Calculated properties

formula & case & method & remark & Si IAO charge (ground state) [e] \\
\hline
SiO$_2$/Si(110) & Si atom (bonded to 3 O at 1.62 to 1.64 Å and 1 Si at 2.43 Å; 1.4 Å from the defect's centre; 3.6 Å into the amorphous SiO2 from the interface) at an O vacancy (charge 0; 3.4 Å into the amorphous SiO2 from the interface) in a stack & HSE06 hybrid DFT & one small model of the interface & 1.40 \\